Calculations on monoclinic Li₃Sr₂US₆ (#12) with r2SCAN meta-GGA yield an effective mass of electrons of 11.00 m_e.
With r2SCAN meta-GGA, we obtain for CdInIO6 (P-31c) an effective mass of electrons of 0.29 m_e.
With r2SCAN meta-GGA, we obtain for TlVO(SO4)2 (P212121) an effective mass of electrons of 2.70 m_e.
With r2SCAN meta-GGA, we obtain for wurtzite BeO (P63mc) an effective mass of electrons of 0.60 m_e.
Calculations on monoclinic Ca₂RhVO₆ (#14) with r2SCAN meta-GGA yield an effective mass of electrons of 0.64 m_e.
Calculations on hexagonal NaMg₄Os₂H₁₃ (#194) with r2SCAN meta-GGA yield an effective mass of electrons of 0.95 m_e.
Calculations on monoclinic B₂TeO₆ (#14) with r2SCAN meta-GGA yield an effective mass of electrons of 1.40 m_e.
Calculations on monoclinic LaCuTeSe (#14) with r2SCAN+rVV10 yield an effective mass of electrons of 0.41 m_e.
With r2SCAN+rVV10, we obtain for monoclinic Tl₃PmTb₂S₆ (#12) an effective mass of electrons of 0.91 m_e.
With r2SCAN+rVV10, we obtain for tetragonal ordered AgIn₀.₅Ga₀.₅Te₂ (#82) an effective mass of electrons of 0.09 m_e.
Calculations on orthorhombic Li₄Ba₃As₄ (#71) with r2SCAN meta-GGA yield an effective mass of electrons of 0.46 m_e.
Calculations on monoclinic Li₂Ba₂ThS₅ (#12) with r2SCAN+rVV10 yield an effective mass of electrons of 0.62 m_e.
With r2SCAN+rVV10, we obtain for orthorhombic SrGa₂Te₄ (#66) an effective mass of electrons of 0.24 m_e.
Calculations on monoclinic Rb₂(NH₃)₂C₂ (#12) with r2SCAN meta-GGA yield an effective mass of electrons of 1.00 m_e.
With r2SCAN+rVV10, we obtain for monoclinic C₇H₆N₂O₈ (#5) an effective mass of electrons of 6.40 m_e.
With r2SCAN+U, we obtain for trigonal FrGdMo₂O₈ (#164) an effective mass of electrons of 1.50 m_e.